Computed values

When MgHg2Zn3Te6 (P3m1) ([0001] axis strained uniaxially by -3.6%) is calculated with BLYP+U, the ΔE vs. the undeformed cell is 8.256 meV atom⁻¹ and the applied uniaxial stress (σ > 0 for tension) is -2.095 GPa.

When Si3GeSn2 (I-4m2) (biaxially strained by +2% in the (001) plane) is calculated with LDA, the ΔE vs. the undeformed cell is 6.614 meV atom⁻¹ and the average in-plane normal stress (+ tensile, − compressive) is 2.138 GPa.

We ran r2SCAN on CsK2InCl6 (R3) (+2% (0001) biaxial strain, out-of-plane dimension fixed) and found that its ΔE vs. the undeformed cell is 3.253 meV atom⁻¹ and its average in-plane normal stress (+ tensile, − compressive) is 0.716 GPa.

When Ga4AlAs3Sb2 (R3m) (+2.4% biaxial strain in the (10-10) plane) is calculated with r2SCAN, the ΔE vs. the undeformed cell is 11.35 meV atom⁻¹ and the average in-plane normal stress (+ tensile, − compressive) is 2.921 GPa.

When ordered Si0.75Ge0.25TeI (P1) (biaxially strained by -0.75% in the (010) plane) is calculated with rVV10, the ΔE vs. the undeformed cell is 0.441 meV atom⁻¹ and the average in-plane normal stress (+ tensile, − compressive) is -0.269 GPa.

When Rb2Sc2F4Br3Cl (I4mm) (-4.5% (001) biaxial strain, out-of-plane dimension fixed) is calculated with LDA, the ΔE vs. the undeformed cell is 53.44 meV atom⁻¹ and the average in-plane normal stress (+ tensile, − compressive) is -9.172 GPa.

When tellurium trioxide (R-3c) ([0001] axis strained uniaxially by +3%) is calculated with PBEsol, the ΔE vs. the undeformed cell is 6.193 meV atom⁻¹ and the applied uniaxial stress (σ > 0 for tension) is 5.830 GPa.

We ran LDA on GaAl4N2P3 (I-4m2) (biaxially strained by -1.6% in the (001) plane) and found that its ΔE vs. the undeformed cell is 4.129 meV atom⁻¹ and its average in-plane normal stress (+ tensile, − compressive) is -2.678 GPa.